Calculated properties

C₆H₆O₄ (P2₁/m, No. 11) by r2SCAN+rVV10 => number of 2p electrons per carbon atom in filled states 2.6, VBM-referenced center of mass of the occupied C 2p partial DOS -4.06 eV, number of 1s electrons per hydrogen atom in filled states 0.8, VBM-referenced center of mass of the occupied H 1s partial DOS -4.51 eV, number of 2p electrons per oxygen atom in filled states 4.3, VBM-referenced center of mass of the occupied O 2p partial DOS -3.70 eV
TmRu₂ intermetallic (P6₃/mmc, No. 194) by r²SCAN => ωp 3.93 eV, r.m.s. Fermi speed 3.19 ×10⁵ m/s, ρλ 11.1 ×10⁻¹⁶ Ω m², minimum plasma frequency 3.59 eV, ħω_p (max) 4.54 eV, electrical resistivity times electron mean free path (ρ·λ) for transport along the best axis 7.61 ×10⁻¹⁶ Ω m²
Zr3CoGe3 (C2/m) by r²SCAN => ΔHf -0.8 eV/atom
Li3Sc3SiS8 (R-3m) by r2SCAN shifted to the HSE06 gap => zero-frequency electronic refractive index 2.48, high-frequency dielectric constant 6.16, real part of the complex refractive index at 589 nm 2.64, long-wavelength refractive-index anisotropy 0.213, 589 nm birefringence 0.285, direct optical absorption onset E_onset at 1 μm⁻¹ 2.78 eV
C₄H₈CaO₁₀P₂ (P2/c, No. 13) by r2SCAN+rVV10 => hole mass 12° off the bc-plane normal 13 m₀
Zr10RhSnSb4 (I422) by r²SCAN => Zr 4d partial density of states at the Fermi level per eV per Zr atom 0.91, Rh 4d partial density of states at the Fermi level per eV per Rh atom 0.79, Sn 5s partial density of states at the Fermi level per eV per Sn atom 0.014, Sn 5p partial density of states at the Fermi level per eV per Sn atom 0.16, Sb 5s partial density of states at the Fermi level per eV per Sb atom 0.010, Sb 5p partial density of states at the Fermi level per eV per Sb atom 0.078
SbOF₃ (P2₁/c, No. 14) by r2SCAN+rVV10 => me* at 4° from c 0.52 m₀, electron m* (∥ b) 0.68 m₀, electron effective mass at 4° from the normal to the bc plane 0.75 m₀
lanthanum rhenium bromide (La₇ReBr₁₂) (R-3, No. 148) by r2SCAN+rVV10 => minimum lanthanum–rhenium bond distance d_min 2.80 angstrom, minimum lanthanum–bromine bond distance d_min 2.97 angstrom